DFT results

PBEsol predicts that CdHfTa [#129] has a V/N of 19.7 Å³/atom.

rev-vdW-DF2 gives S3Si2 [#166] a V/N of 17.4 Å³/atom.